Simulation summary

[HSE06] Ba8Bi5As (I-4): theoretical bandgap = 0.00 eV
[HSE06] MgMnV4O12 (C2): theoretical bandgap = 2.83 eV
[GW (G0W0 from r²SCAN)] GaNbO4 (C2/m): theoretical bandgap = 5.73 eV
[HSE06] AgVF5 (C2/c): theoretical bandgap = 2.36 eV